Computed values

With r²SCAN+rVV10, we obtain for Y4BiTe3 (Pm-3m) a net magnetic moment μ of 0.00 μB per atom. With r²SCAN, we obtain for CaNiSi3 (I4mm) a net magnetic moment μ of 0.00 μB per atom. With r²SCAN, we obtain for MgNi3Si2 (Imma) a net magnetic moment μ of 0.00 μB per atom. Calculations on Li3BN2 (P42/mnm) with HSE06 yield a net magnetic moment μ of 0.00 μB per atom. With r²SCANh, we obtain for TlBiO3 (R3c) a net magnetic moment μ of 0.00 μB per atom. With r²SCAN, we obtain for pyrochlore Cd2Nb2O7 a net magnetic moment μ of 0.00 μB per atom. Calculations on Cs4PaO5 (I4) with r²SCAN (remark: the magnetic order is undecided) yield a net magnetic moment μ of 0.10 μB per atom. Calculations on HfN (P63/mmc) with r²SCAN yield a net magnetic moment μ of 0.00 μB per atom. Calculations on Mn6Si2B (P-62m) with r²SCAN yield a net magnetic moment μ of 1.96 μB per atom. Calculations on Li2HgGeO4 (I-42m) with HSE06 yield a net magnetic moment μ of 0.00 μB per atom. Calculations on CuPtF6 (P-1) with r²SCAN+U (remark: the magnetic order is undecided) yield a net magnetic moment μ of 0.12 μB per atom. Calculations on chalcopyrite LiGaTe2 with r²SCAN+rVV10 yield a net magnetic moment μ of 0.00 μB per atom. Calculations on PtGeSe (Pca21) with rev-vdW-DF2 yield a net magnetic moment μ of 0.00 μB per atom. With r²SCANh, we obtain for β-HfB2O5 a net magnetic moment μ of 0.00 μB per atom. With r²SCAN, we obtain for ThAgSn2 (P4/mmm) a net magnetic moment μ of 0.00 μB per atom. Calculations on ordered SnSe0.5S0.5 (Pmc21) with r²SCAN+rVV10 yield a net magnetic moment μ of 0.00 μB per atom.